Simulation summary

With GGA-PBEsol, we obtain for Mg3PtAu2 [P4/mmm] (remark: without LO-TO splitting) a top zone-centre optical mode of 300 cm-1.
Calculations on SnBi2ZrO6 [R3] with MACE-MPA-0+D3(BJ) (machine-learned potential) (remark: without LO-TO splitting) yield a top zone-centre optical mode of 558 cm-1.
With PET-MAD-S 1.6+D3(BJ) (machine-learned potential), we obtain for HfZr2S3Se3 [R3] (remark: without LO-TO splitting) a top zone-centre optical mode of 302 cm-1.
Calculations on Ni3Mn3Ga2 [Pmmm] with r²SCAN (remark: not the ground state; doubtful; without LO-TO splitting) yield a top zone-centre optical mode of 291 cm-1.
With PET-OMat-S (machine-learned potential), we obtain for FePt3Pd8 [P2/m] (remark: without LO-TO splitting) a top zone-centre optical mode of 209 cm-1.
With EAM (force field), we obtain for TiTaNiAl5 [P2] (remark: doubtful: it relaxed to a cell whose proportions differ from the given one's by over 8%; without LO-TO splitting) a top zone-centre optical mode of 330 cm-1.
With r²SCAN, we obtain for Ca2PtAu [Amm2] (+1.2% uniaxial strain along [100]) (remark: without LO-TO splitting) a top zone-centre optical mode of 208 cm-1.
Calculations on TbInS2 [R-3m] with MACE-MPA-0 (machine-learned potential) (remark: without LO-TO splitting) yield a top zone-centre optical mode of 260 cm-1.
Calculations on TiSiC2 [P-4m2] with PET-MAD-S 1.6 (machine-learned potential) (remark: without LO-TO splitting) yield a top zone-centre optical mode of 747 cm-1.
With GGA-PBEsol, we obtain for MnFe2PdCo2 [P4mm] (remark: doubtful: it relaxed to a cell whose proportions differ from the given one's by over 8%; without LO-TO splitting) a top zone-centre optical mode of 293 cm-1.
Calculations on Pt4AgZn3 [I4/mmm] with SevenNet-l3i5 (machine-learned potential) (remark: without LO-TO splitting) yield a top zone-centre optical mode of 225 cm-1.
Calculations on TlTaF6 [R-3m] with PET-MAD-S 1.6 (machine-learned potential) (remark: without LO-TO splitting) yield a top zone-centre optical mode of 682 cm-1.
Calculations on CuAlSeTe [R3m] with PET-OMat-S (machine-learned potential) (remark: without LO-TO splitting) yield a top zone-centre optical mode of 318 cm-1.
Calculations on UCoSn5 [P4/mmm] with PET-OMat-S (machine-learned potential) (remark: without LO-TO splitting) yield a top zone-centre optical mode of 169 cm-1.
Calculations on WRu2Zn [P4/mmm] with GGA-PBEsol (remark: without LO-TO splitting) yield a top zone-centre optical mode of 221 cm-1.
With SevenNet-0 (machine-learned potential), we obtain for SnTiH6 [Fm-3m] (remark: without LO-TO splitting) a top zone-centre optical mode of 2126 cm-1.